Calculated properties

Calculations on a vacancy of Al in θ-Al2O3 (space group C2/m) (on the Al site with 4 O neighbours at a mean 1.77 Å, net spin 2 μB at charge -1 and 1 μB at charge -2, in a metastable form at charge -1) with r2SCAN (remark: this method missed its lab check) yield a transition level above valence band (-1/-2) of 0.86 eV and a transition level below conduction band (-1/-2) of 4.70 eV.
With HSE06, we obtain for antimony on the selenium site in MgZn3Se4 (space group P-43m) (an ordered alloy) (remark: the host's gap may be too narrow; not checked against measurements) a transition level above valence band (+3/+1) of 0.37 eV, a transition level below conduction band (+3/+1) of 2.27 eV, a transition level above valence band (+1/0) of 0.60 eV, a transition level below conduction band (+1/0) of 2.04 eV, a transition level above valence band (0/-1) of 1.31 eV and a transition level below conduction band (0/-1) of 1.33 eV.
With HSE06, we obtain for platinum on the boron site in BN (space group F-43m) (remark: spin-orbit coupling matters here, and is left out; less sure for a partly filled d or f shell; the host's gap may be too narrow) a transition level above valence band (-1/-2) of 4.74 eV and a transition level below conduction band (-1/-2) of 1.05 eV.
With DD-r²SCAN, we obtain for the lanthanum–lithium complex (La_Hf–Li_i) in monoclinic HfO2 (in its lowest form at each charge) (remark: not checked against measurements) a transition level above valence band (+1/0) of 1.08 eV, a pressure coefficient of the transition level's height above the valence band (+1/0) of -5 meV/GPa and a pressure coefficient of the transition level's depth below the conduction band (+1/0) of 13 meV/GPa.
With HSE06, we obtain for C on Si's site in β-Si3N4 (space group P63/m) (net spin 0 μB at charge 0 and 1 μB at charge -1) (remark: one charge is never the lowest (negative U)) a transition level above valence band (0/-1) of 4.30 eV and a transition level below conduction band (0/-1) of 1.47 eV.
Calculations on the tungsten–hydrogen complex (W_Hf–H_i) in HfZrO4 (space group Pc) (net spin 0 μB at charge +3 and 1 μB at charge +2) with r2SCAN (remark: the pair isn't bound at some charges; this method missed its lab check) yield a transition level above valence band (+3/+2) of 2.29 eV and a transition level below conduction band (+3/+2) of 2.18 eV.
With r2SCAN, we obtain for gold on the silicon site in beta-SiC (net spin 2 μB at charge -1 and 1 μB at charge -2) (remark: the spin is unsure; one charge would lose its carrier to a band; this method missed its lab check) a transition level above valence band (-1/-2) of 1.83 eV and a transition level below conduction band (-1/-2) of -0.10 eV.
With r²SCAN with HSE06 band edges, we obtain for platinum on the gallium site in GaAl7N8 (space group Cm) (an ordered alloy) (remark: spin-orbit coupling matters here, and is left out; less sure for a partly filled d or f shell; the host's gap may be too narrow) a transition level above valence band (-1/-2) of 3.66 eV and a transition level below conduction band (-1/-2) of 1.57 eV.
Calculations on the aluminum–aluminum complex (Al_Ge–Al_Ge) in quartz-type GeO2 (in its lowest form at each charge) with DD-r²SCAN (remark: the pair may not be bound; not checked against measurements) yield a transition level above valence band (-1/-2) of 4.53 eV, a pressure coefficient of the transition level's height above the valence band (-1/-2) of -37 meV/GPa and a pressure coefficient of the transition level's depth below the conduction band (-1/-2) of 84 meV/GPa.
With G0W0@r²SCAN + r²SCAN relaxation energies, we obtain for interstitial Cl in zinc-blende ZnS (space group F-43m) (remark: a lower state may be missing; the host's gap may be too narrow; not converged with the cell's size; not checked against measurements) a transition level above valence band (+1/-1) of 1.90 eV.
Calculations on a titanium interstitial defect in cubic GaAs (net spin 2 μB at charge +2 and 3 μB at charge +1) with HSE06 yield a transition level above valence band (+2/+1) of 0.59 eV and a transition level below conduction band (+2/+1) of 0.76 eV.
With DD-r²SCAN, we obtain for the lithium–hydrogen complex (Li_Ga–H_i) in wurtzite GaN (space group P63mc) (in its lowest form at each charge) (remark: not checked against measurements) a transition level above valence band (0/-1) of 0.85 eV, a pressure coefficient of the transition level's height above the valence band (0/-1) of -7 meV/GPa and a pressure coefficient of the transition level's depth below the conduction band (0/-1) of 45 meV/GPa.
With DD-RSH-CAM, we obtain for a boron interstitial defect in InAl3As4 (space group P-43m) (an ordered alloy) (remark: a charge may not be stable; a lower state may be missing; this method missed its lab check) a transition level above valence band (+3/+1) of 0.15 eV and a transition level below conduction band (+3/+1) of 2.11 eV.
Calculations on Rh interstitial in a-Ge2As3Se5 (mean over cells' lowest sites) with r2SCAN (remark: not checked against measurements; a learned potential made the glass; the guest binds to a flaw of the glass in some cells) yield a transition level above valence band (+1/-1) of 0.65 eV.
With HSE06, we obtain for palladium on the aluminum site in wurtzite AlN (net spin 3 μB at charge 0 and 2 μB at charge -1) a transition level above valence band (0/-1) of 2.50 eV and a transition level below conduction band (0/-1) of 3.10 eV.
Calculations on cobalt on the yttrium site in cubic Y2O3 (space group Ia-3) (on the Y site with 6 O neighbours at a mean 2.28 Å, net spin 3 μB at charge +1 and 4 μB at charge 0, in a metastable form at charge +1) with HISS (remark: the same atoms are lower as another defect; this method missed its lab check) yield a transition level above valence band (+1/0) of 0.85 eV and a transition level below conduction band (+1/0) of 5.58 eV.